Computed values

formula	symmetry	case	functional	remark	result
Si substituting for Ir at the IrAl(110)/Ta-terminated WC-type TaN(0001) coincidence interface	-	one solute atom per 1.14 nm², matched at 9:16 surface cells, rotated by 5.9°, TaN strained by -0.4% and -4.2%	RPBE	the same calculation in r2SCAN missed its lab check; an idealized interface, with no sites tried inside the TaN; the conductor would break within itself first	Rice-Wang change in work of separation per solute atom, solute on the IrAl fracture surface (negative if embrittling) -0.39 eV
BCl2 adsorbed on Rh(100)	-	-	rev-vdW-DF2	some starts fell apart, so it may be short-lived	Bader net charge Q_ads -0.11 e; Δφ on adsorption at 1.16 nm² per adsorbate 0.04 eV; maximum harmonic vibrational wavenumber of the adsorbate 802 1/cm
amorphous InGaZnO_x (In/Ga/Zn molar ratio 2/1/2)	-	O atom (bonded to 1 In and 2 Zn; to 2 In and 1 Zn without the defect; 3.25 Å from the defect) at an O vacancy with one H 3.2 Å away (charge -1; as H on metal; the missing O was bonded to 1 In, 1 Ga and 2 Zn; the metals nearest to the vacant site are Ga at 1.5 Å, In at 1.9 Å, Zn at 2.2 Å, In at 3.0 Å and In at 3.6 Å)	LAK on r2SCAN geometries	such values missed their lab check; a learned potential made the glass; metals trap two of the electrons, and in HSE06 such forms are almost never as stable as charge +1	¹⁷O NMR quadrupolar coupling parameter C_Q -2.10 MHz
bare (100) facet of CaO	-	reaction Ca(HCOO)* + HCOOH(g) → Ca(HCOO)2* + H* (on O) at a top Ca atom (originally bonded to 5 O), 1.37 nm² cell	RPBE//r2SCAN+rVV10	not checked against measurements; a state may be metastable	ΔE_uptake of the ligand -1.09 eV
surface-hydroxylated α-Al₂O₃(0001) with bridge-bonded OH at an areal density of 15.3 nm⁻²	-	band of the symmetric Al-O stretch of OH bonded to two Al (one mode per cell) at the reacting site after the step O-H* + (O)2HfCl2* → (O)3HfCl* + HCl (earlier: HfCl4 binds at O-H and loses Cl as HCl, then the grafted group loses Cl as HCl to another O-H), 1.4 nm² cell	rev-vdW-DF2	not checked against measurements; the product may have lower forms; less sure, as it couples to atoms that were held	integrated IR absorption intensity per cell, polarised along the surface normal 12 km/mol
pristine Ru(0001)	-	one impact of a neutral 15 eV Ar atom, incident along the normal, on a line that passes 0.77 Å from Ru at the top and 1.30 Å from Ru 2.0 Å below the top, slab at 0 K, depths below the host's highest atom, negative above it	r2SCAN molecular dynamics	one trajectory, not a mean	potential energy gained by the system at time 204.4 fs 3.26 eV
wurtzite aluminium nitride	P6₃mc, No. 186	K substitutional on Al, charge -1, spin 1/2, about Cs symmetry, nucleus: Al with 4 N at 1.88 to 1.90 Å, 3.2 Å from the atom with the most spin, mean of 2 alike	PBEsol on HSE06 geometries	-	²⁷Al nuclear quadrupole coupling constant (NQCC) 2.15 MHz; spin density integrated over the atom's Voronoi cell 0.000 electrons
gas-phase protolysis Mo(N(CH3)2)4 + (CH3)3CNH2 → Mo((CH3)3CNH)(N(CH3)2)3 + HN(CH3)2	-	-	ωB97M-V//ωB97X-D3(BJ)	this method missed its lab check on transition metals' reaction enthalpies	298 K reaction enthalpy 3.2 kJ/mol; Gibbs free energy change for the reaction at 100 °C and 1 bar 2.1 kJ/mol; Gibbs free energy change for the reaction at 200 °C and 1 bar 2.1 kJ/mol; Gibbs free energy change for the reaction at 300 °C and 1 bar 2.1 kJ/mol; Gibbs free energy change for the reaction at 400 °C and 1 bar 2.3 kJ/mol